Calculated properties

the hexagonal Pb$_2$W (0001) surface in P6$_2$22, No. 180 (10.2 Å film) was studied in GGA-PBE, where its average nearest-neighbor distance equals 2.871 Å, its film thickness (nucleus to nucleus) equals 8.175 Å and its shortest interatomic distance d$_{min}$ equals 2.724 Å. Within GGA-PBE, a (001) slab of reidite (ZrSiO$_4$) (10.6 Å film) is found to have an average nearest-neighbor distance of 1.743 Å, a film thickness (nucleus to nucleus) of 9.687 Å and a shortest interatomic distance d$_{min}$ of 1.667 Å. the tetragonal NiMg$_2$ (101) surface in I4/mcm, No. 140 (4.0 Å film) was studied in LDA, where its average nearest-neighbor distance equals 2.428 Å, its film thickness (nucleus to nucleus) equals 2.680 Å and its shortest interatomic distance d$_{min}$ equals 2.278 Å. the tetragonal NiCoFe$_2$ (100) surface in I$\bar{4}$m2, No. 119 (3.5 Å film) was studied in GGA-PBEsol, where its average nearest-neighbor distance equals 2.340 Å, its film thickness (nucleus to nucleus) equals 1.900 Å and its shortest interatomic distance d$_{min}$ equals 2.320 Å. the tetragonal Al$_2$InAs$_3$ (100) surface in I$\bar{4}$m2, No. 119 (8.2 Å film) was studied in GGA-PBEsol, where its average nearest-neighbor distance equals 2.477 Å, its film thickness (nucleus to nucleus) equals 6.766 Å and its shortest interatomic distance d$_{min}$ equals 2.428 Å. Within GGA-PBE, the rhombohedral InYP$_2$ (11$\bar{2}$0) surface in R$\bar{3}$m, No. 166 (4.0 Å film) is found to have an average nearest-neighbor distance of 2.584 Å, a film thickness (nucleus to nucleus) of 2.334 Å and a shortest interatomic distance d$_{min}$ of 2.551 Å. The (100) surface of PtPdGeSi in Pmn21 (5.4 Å film) was studied in GGA-PBEsol, where its average nearest-neighbor distance equals 2.409 Å, its film thickness (nucleus to nucleus) equals 3.593 Å and its shortest interatomic distance d$_{min}$ equals 2.363 Å. A freestanding sheet of orthorhombic LaTbTe$_6$ in Amm2, No. 38 (1 layer) was studied in PBE+D3(BJ) (remark: not the ground state), where its average nearest-neighbor distance equals 3.138 Å, its separation of the outermost nuclei along the surface normal equals 9.250 Å and its a equals 4.352 Å. Within GGA-PBEsol, the trigonal InAuTe$_2$ (11$\bar{2}$0) surface in P3m1, No. 156 (4.5 Å film) is found to have an average nearest-neighbor distance of 2.670 Å, a film thickness (nucleus to nucleus) of 3.377 Å and a shortest interatomic distance d$_{min}$ of 2.604 Å. Within LDA, the rhombohedral TiWC$_2$ (10$\bar{1}$0) surface in R$\bar{3}$m, No. 166 (5.2 Å film) is found to have an average nearest-neighbor distance of 1.968 Å, a film thickness (nucleus to nucleus) of 4.286 Å and a shortest interatomic distance d$_{min}$ of 1.910 Å. Within r²SCAN, the scheelite-type VYO$_4$ (001) surface (5.6 Å film) is found to have an average nearest-neighbor distance of 1.805 Å, a film thickness (nucleus to nucleus) of 4.576 Å and a shortest interatomic distance d$_{min}$ of 1.693 Å. Within GGA-PBEsol, the tetragonal CaSrPBr (110) surface in P4/mmm, No. 123 (9.2 Å film) is found to have an average nearest-neighbor distance of 2.922 Å, a film thickness (nucleus to nucleus) of 6.244 Å and a shortest interatomic distance d$_{min}$ of 2.917 Å. Within GGA-PBEsol, the rocksalt SnSb (110) surface in Fm$\bar{3}$m, No. 225 (4.3 Å film) is found to have an average nearest-neighbor distance of 2.897 Å, a film thickness (nucleus to nucleus) of 2.918 Å and a shortest interatomic distance d$_{min}$ of 2.897 Å. Within GGA-PBEsol, the (110) surface of CoCuAl2 in P4/mmm (8.0 Å film) is found to have an average nearest-neighbor distance of 2.430 Å, a film thickness (nucleus to nucleus) of 6.228 Å and a shortest interatomic distance d$_{min}$ of 2.347 Å. A sheet of Sn4SSe7 in Pm (1 layer) was studied in PBE+D3(BJ), where its average nearest-neighbor distance equals 2.690 Å, its separation of the outermost nuclei along the surface normal equals 3.282 Å, its a equals 3.815 Å and its cell length b equals 13.16 Å. the orthorhombic CoFeB (010) surface in Ima2, No. 46 (7.5 Å film) was studied in GGA-PBEsol, where its average nearest-neighbor distance equals 2.024 Å, its film thickness (nucleus to nucleus) equals 6.511 Å and its shortest interatomic distance d$_{min}$ equals 1.839 Å.